With HSE06 hybrid DFT, we obtain for oxygen vacancy (V_O) in amorphous indium tungsten zinc oxide with In:W:Zn = 3:1:2 (mean over 4 sites with 1 In + 1 Zn around the O site) (remark: a learned potential made the glass; not checked against measurements) a smallest single-jump barrier for the vacancy to move, charge +2 of 0.65 eV.
With HSE06 hybrid DFT, we obtain for interstitial O in amorphous In-Ga oxide (In:Ga = 1:2) (mean over 4 sites with 2 In + 1 Ga around the defect's anion) (remark: a learned potential made the glass; not checked against measurements; it may sooner change its charge at some sites; a lower hop is often missed) a lowest single-hop barrier (charge -2, the spare oxide ion moves on) of 1.05 eV.
With r2SCAN meta-GGA, we obtain for H_i in a-In-Ta-O (In:Ta = 5:1) (mean over sites) (remark: a learned potential made the glass; not checked against measurements; in r2SCAN it would probably ionise first at most sites) a smallest activation energy for an elementary H jump between metal cations, charge state -1 of 0.96 eV.
With HSE06 hybrid DFT, we obtain for an O vacancy in amorphous InGaZnO4 (cooled at 3 K/ps) (mean over 3 sites with 1 In + 1 Ga + 1 Zn around the O site) (remark: a learned potential made the glass; not checked against measurements) a smallest single-jump barrier for the vacancy to move, charge +2 of 0.76 eV.
With HISS, we obtain for a single H substituting for one O in amorphous In–La oxide of composition In:La = 5:1 (mean over sites) (remark: a learned potential made the glass; not checked against measurements; in r2SCAN it would probably ionise first at some sites) an E_a,min of the single hop from H on metal to hydroxyl, q = +1 of 1.47 eV and a smallest activation energy for an elementary H jump between metal cations, charge state +1 of 2.47 eV.
Calculations on interstitial O in amorphous In-Ga-Zn oxide (In:Ga:Zn = 1:1:4) (mean over sites) with r2SCAN meta-GGA (remark: a learned potential made the glass; not checked against measurements; it may sooner change its charge at some sites; a lower hop is often missed) yield a lowest single-hop barrier (charge -2, the spare oxide ion moves on) of 0.70 eV.
With HSE06 hybrid DFT, we obtain for interstitial H in amorphous In-Sn-Zn oxide (In:Sn:Zn = 1:1:1) (mean over 3 sites with 1 In + 1 Zn around the site) (remark: a learned potential made the glass; not checked against measurements; in r2SCAN it would probably ionise first at some sites; a larger cell would probably lower r2SCAN's barrier at some sites) a smallest activation energy for an elementary H jump between metal cations, charge state -1 of 1.67 eV.
Calculations on interstitial N2 in amorphous In-Zn-O (In:Zn = 1:5) (mean over sites beside voids) with DD-PBE0 (remark: a learned potential made the glass; not checked against measurements; a lower hop is often missed; one hop doesn't show how mobile it is) yield a lowest single-hop diffusion barrier for N2 (q = 0) of 1.55 eV.